First-principles data

We ran HSE on chromium nitride [P6_3/mmc] and found that its theoretical band gap is 2.5 eV. We ran HSE on Ca2GdRuO6 [Pc] and found that its theoretical band gap is 2.7 eV.